Formula	Space group	Case	Theory	Remark	E_f [eV/atom]	measured
tetragonal NbMnCo3Cu3	P-4m2	-	DFT-PBEsol	-	0.04	-
pyrite-type ruthenium dioxide	-	-	vdW-DF-C09	-	-1.39	RuO2 (tetragonal, P42/mnm): formation enthalpy = -305 kJ/mol (298 K)
rhombohedral Ta2NbN3	R32	-	DFT (LDA)	-	-1.54	-
tetragonal Li2TiWO6	P4/m	-	DFT-PBEsol	-	-2.44	-
monoclinic MgCdZn2O4	Pm	-	DFT-PBE	-	-1.41	-
Ga4NPAs2	R3m	-	DFT-PBEsol	-	-0.18	-
NbTaCSi	R3m	-	revPBE	doubtful: it includes the strain energy of another functional's geometry	-0.43	-
monoclinic RhCoPt2	C2/m	-	DFT (r2SCAN)	doubtful: it includes the strain energy of another functional's geometry	-0.04	-
orthorhombic Zr3TiN2	Imma	ordered, space group Imm2	DFT (LDA)	-	-1.67	-
hexagonal TaMo3S8	P-6m2	-	PET-OMat-S (machine-learned potential)	doubtful: it includes the strain energy of another functional's geometry	-0.91	-
trigonal WMo5N6	P-3m1	-	DFT-PBE	-	-0.38	-
orthorhombic NbW3Si8	Cmmm	-	DFT-PBE	doubtful: it includes the strain energy of another functional's geometry	-0.36	-
tetragonal Be3HgO4	I-42m	-	DFT-PBE	-	-1.84	-
rhombohedral BiScSeTe2	R3m	-	PET-MAD-S 1.6+D3(BJ) (machine-learned potential)	-	-0.97	-
monoclinic TiCrSi4	P2	-	DFT-PBE	-	-0.42	-
TiWRuNi	P4mm	-	DFT-PBE	-	-0.16	-
orthorhombic Ti2MoRu3Si3	Amm2	-	r2SCAN+rVV10	doubtful: it includes the strain energy of another functional's geometry	-0.71	-
monoclinic Si3C5	Cm	-	DFT (LDA)	-	0.71	-
hexagonal Li2HgPb	P63/mmc	-	WC	-	-0.26	-
trigonal WTaSeTe3	P3m1	-	vdW-DF2	-	-0.09	-
SnGe2Si3N8	C2	-	SevenNet-0 (machine-learned potential)	-	-0.44	-
tetragonal InZn4As3	P4/mmm	-	PET-OMAD-S (machine-learned potential)	-	-0.05	-
trigonal InGa5N6	P3m1	-	vdW-DF	-	-0.43	-
tetragonal Li2PtZn	P4/mmm	-	SevenNet-l3i5 (machine-learned potential)	-	-0.40	-
cubic PtCuIn	F-43m	-	MACE-MPA-0 (machine-learned potential)	-	-0.13	-
monoclinic Mg2SnSiO6	Cm	-	DFT-PBE	-	-2.24	-
orthorhombic Zn3Ge3P4Cl4	Imm2	-	DFT-PBE	-	-0.18	-
rhombohedral Nb2MnCoSb2	R3m	-	SevenNet-0 (machine-learned potential)	-	-0.12	-
monoclinic AgHgAsS3	Cc	-	DFT (r2SCAN)	-	-0.22	-
In2NAs	P-4m2	-	PET-OMAD-S (machine-learned potential)	-	0.08	-
trigonal HfTi2MoN4	P3m1	-	vdW-DF-cx	-	-1.69	-
rocksalt germanium carbide	Fm-3m	-	DFT (LDA)	-	1.20	-